cubic MoCoSi [F-43m, cubic] (on the lattice of HfCoSi) was studied in DFT (PBE), where its magnetic moment equals 0.27 μB per atom.
hexagonal EuPd2Ag3 [P6322, hexagonal] was studied in PBE+U, where its magnetic moment equals 1.18 μB per atom.
orthorhombic Fe4PbMn3O12 [Immm, orthorhombic] was studied in PBE+U, where its magnetic moment equals 0.16 μB per atom.
Within optB86b-vdW, a two-dimensional (2D) nanosheet of CrNbS4 (on the lattice of CrNbSe4) is found to have a magnetic moment of 0.48 μB per atom.
Within vdW-DF-C09, tetragonal RuWO5 [P4/nmm, tetragonal] is found to have a magnetic moment of 0.01 μB per atom.
Within DFT (PBEsol), tetragonal vanadium dioxide (VO2) [I4/mmm, tetragonal] is found to have a magnetic moment of 0.31 μB per atom.
Within DFT (PBEsol), tetragonal RbFe2Bi2 [I4/mmm, tetragonal] (spins ferromagnetic) is found to have a magnetic moment of 0.89 μB per atom.
hexagonal manganese(II) telluride (MnTe) [P63/mmc, hexagonal] (at 2 GPa) was studied in HSEsol, where its magnetic moment equals 0.00 μB per atom.
cubic Cs2MnCl6 [Fm-3m, cubic] was studied in DFT-LDA, where its magnetic moment equals 0.33 μB per atom.
Within DFT (PBE), Fe6Co2PtNi3 [Pm] (-1.2% biaxial strain in the (001) plane) is found to have a magnetic moment of 1.77 μB per atom.
trigonal NbCrN2 [P3m1, trigonal] was studied in DFT (PBEsol), where its magnetic moment equals 0.32 μB per atom.
rutile MoO2 [P42/mnm] was studied in DFT (PBEsol), where its magnetic moment equals 0.62 μB per atom.
monoclinic InVP2Cl2 [Pm, monoclinic] was studied in DFT-LDA, where its magnetic moment equals 0.33 μB per atom.
monoclinic Mn3PdCu2Al6 [P2/m, monoclinic] (at 4.5 GPa) was studied in DFT (PBE), where its magnetic moment equals 0.49 μB per atom.
Within RPBE, hexagonal dimanganese phosphide (Mn2P) [P-62m, hexagonal] (spins ferromagnetic) is found to have a magnetic moment of 1.19 μB per atom.
Within BLYP+U, monoclinic SbFeO2F2 [C2/c, monoclinic] is found to have a magnetic moment of 0.00 μB per atom.